DFT results

At the r2SCAN level, K₃Na₂O₆Tc (space group C2/m, #12) shows a size of the Tc NMR quadrupolar coupling CQ of 2.58 MHz and a highest-frequency Tc NQR line of 0.430 MHz. At the r2SCAN level, AgPbPr (space group P6₃mc, #186) shows a wavelength of the dip in R(λ) of 460 nm and a R at the reflectance dip of 47 %. At the r2SCAN+U level, Ca₂Cl₉Cs₃Pu (space group P3̄m1, #164) shows an absolute difference between majority- and minority-spin VBM energies of 4.93 eV and an opposite-spin conduction band edge above the CBM of 0.09 eV. According to r2SCAN, HfMn₈Ta₃ (space group P3m1, #156) has a d(log moment)/d(log volume) of 2.38 and an incompressibility K of 97.0 GPa. According to HSE06, CeCl₆NaRb (space group P3̄1c, #163) has a calculated band gap of 3.33 eV. At the r2SCAN+rVV10 level, Cs3AuPo (space group P63/m) shows an Au 5d projected DOS at the Fermi level (states/eV per Au atom) of 0.029 and a Po 6p projected DOS at the Fermi level (states/eV per Po atom) of 0.064. At the r2SCAN+rVV10 level, C₁₆H₁₅NO (space group P1, #1) shows a C44 of 5.4 GPa, a C55 of 7.2 GPa, a C66 of 3.4 GPa, a C14 of -1.2 GPa, a C15 of 0.3 GPa and a C16 of -0.5 GPa. According to r2SCAN, Al₂FeNi (space group P4/mmm, #123) has a reflectivity for light of wavelength 450 nm of 46 %, a reflectivity for light of wavelength 550 nm of 52 %, a reflectivity for light of wavelength 633 nm of 56 % and a reflectivity for light of wavelength 650 nm of 57 %. According to r2SCAN+rVV10, Cl₆MgSnSr (space group P4₂nm, #102) has a volume of 28.3 Å³ per atom. At the r2SCAN+rVV10 level, BaBi₂In₄ (space group P4₂/mnm, #136) shows a C11 of 44.6 GPa, a C12 of 32.5 GPa, a C13 of 33.2 GPa, a C33 of 53.5 GPa, a C44 of -0.4 GPa and a C66 of 14.9 GPa. At the r2SCAN level, Eu₄Fe₃H₂₂Mg₄ (space group P4̄3m, #215) shows a shortest Fe–H bond length of 1.58 angstrom, a shortest Mg–H bond length of 1.86 angstrom and a shortest Eu–H bond length of 2.42 angstrom. At the r2SCAN level, CrGaV₂ (space group P4/mmm, #123) shows a heat of formation of -0.14 eV atom⁻¹. At the r2SCAN+rVV10 level, Cl₆CuKTc (space group P3̄1c, #163) shows a magnetization M of 0.00 Bohr magnetons per atom. According to r2SCAN, B₄Nb₃Ru₁₀Y₃ (space group Amm2, #38) has an Y 4d projected DOS at the Fermi level (states/eV per Y atom) of 0.34, a Nb 4d projected DOS at the Fermi level (states/eV per Nb atom) of 0.46, a Ru 4d projected DOS at the Fermi level (states/eV per Ru atom) of 0.54 and a B 2p projected DOS at the Fermi level (states/eV per B atom) of 0.23. According to r2SCAN+rVV10, K₃NaS₆U₂ (space group C2/m, #12) has a K 3p orbital occupancy per atom of 6.0, a centre of gravity of the occupied K 3p states with respect to the Fermi energy of -14.44 eV, a U 6d orbital occupancy per atom of 2.4, a U 5f orbital occupancy per atom of 2.9, a centre of gravity of the occupied U 5f states with respect to the Fermi energy of -1.19 eV and a S 3p orbital occupancy per atom of 4.7. According to r2SCAN, GeY₆Zn₅ (space group Cmmm, #65) has an average interband ε₂ between 800 and 2500 nm of 19. According to r2SCAN, LaAgGa (space group Pmma) has an ε1 at 633 nm of 0.43 and an ε2 at 633 nm of 15. At the r2SCAN level, Ca₂Ga₁₂Pd (space group P4/mmm, #123) shows a Pd 4d orbital occupancy per atom of 9.2, a centre of gravity of the occupied Pd 4d states with respect to the Fermi energy of -4.09 eV, a Ga 4s orbital occupancy per atom of 1.1, a centre of gravity of the occupied Ga 4s states with respect to the Fermi energy of -6.76 eV, a Ga 4p orbital occupancy per atom of 2.2 and a centre of gravity of the occupied Ga 4p states with respect to the Fermi energy of -3.59 eV. According to r2SCAN, HgTeF6 (space group P-31c) has a shortest Te–F bond length of 2.07 angstrom and a shortest Hg–F bond length of 2.31 angstrom. At the r2SCAN level, BaZn9Al2 (space group I41/amd) shows a Ba 5p orbital occupancy per atom of 6.0, a centre of gravity of the occupied Ba 5p states with respect to the Fermi energy of -13.52 eV, a Zn 3d orbital occupancy per atom of 10, a centre of gravity of the occupied Zn 3d states with respect to the Fermi energy of -7.84 eV, an Al 3p orbital occupancy per atom of 3.6 and a centre of gravity of the occupied Al 3p states with respect to the Fermi energy of -3.72 eV. According to r2SCAN+rVV10, In₆PdSb₂ (space group P6̄2m, #189) has a CIELAB lightness L* of 89, an a* value of 1, a yellowness (b*) of 1 and a chroma C* of 1. According to HSE06, Rb2MnTe2 (space group Ibam) has a calculated min. direct gap of 3.30 eV and a calculated band gap in the presence of spin-orbit coupling of 2.99 eV. At the r2SCAN level, MgAgAl3 (space group P21/m) shows a shear modulus G of 33.1 GPa, a Young's modulus E of 86.2 GPa, a ν of 0.30, a D_calc of 3.94 g/cm3, an incompressibility K of 71.9 GPa and a universal anisotropy index A^U of 0.39. According to r2SCAN+U, Ca₂NiO₆Pt (space group C2/m, #12) has a calculated band gap in the presence of spin-orbit coupling of 0.00 eV. According to r2SCAN, YOF (space group P21/c) has a Pugh's ratio B/G of 2.26, a longitudinal acoustic velocity of 6.50 km s⁻¹, a transverse wave speed cT of 3.43 km s⁻¹, an average acoustic velocity of 3.84 km s⁻¹, a characteristic Debye temperature Θ of 472 K and a minimal lattice thermal conductivity (k_min) of 1.3 W m⁻¹ K⁻¹. At the r2SCAN level, CaRh₃SiSn (space group P6̄m2, #187) shows a plasma frequency ωp of 4.55 eV, a √⟨v_F²⟩ of 6.59 ×10⁵ m/s, a λ × ρ0 of 16.9 ×10⁻¹⁶ Ω m², a lowest plasma frequency ωp of 2.65 eV, a Drude plasma energy (maximum over directions) of 6.93 eV and a ρλ along the most favorable axis of 8.10 ×10⁻¹⁶ Ω m². At the r2SCAN level, As₂NiSc₂ (space group P6₃mc, #186) shows an absorption cross section per unit volume of a small sphere in water from 400 to 700 nm of 14 μm²/μm³ and an absorption cross section per unit volume of a small sphere in water from 700 to 1350 nm of 4.1 μm²/μm³. At the r2SCAN level, Pd₂ScSi₃ (space group C2/m, #12) shows a shortest Pd–Si bond length of 2.33 angstrom and a shortest Sc–Pd bond length of 2.96 angstrom. According to r2SCAN+rVV10, F₂PRb₅Se₄ (space group Amm2, #38) has a volume of 32.8 Å³ per atom. According to r2SCAN, Cu₃Ge₄La₂Sn (space group P4̄m2, #115) has a volume of 19.7 Å³ per atom. According to r2SCAN, CrCuS₄Sn (space group Imma, #74) has an avg. Bader vol. (Cu) of 14.3 Å3, an avg. Bader vol. (Cr) of 9.8 Å3, an avg. Bader vol. (Sn) of 14.3 Å3 and an avg. Bader vol. (S) of 23.4 Å3. According to r2SCAN, GdLa₃O₁₄Zr₄ (space group R3̄m, #166) has a VB effective density of states at 300 K of 1.9e+20 per cm³, a separation of the two highest valence bands in the VBM spin channel of 0.00 eV and a magnitude of the VBM offset between spin channels of 0.04 eV.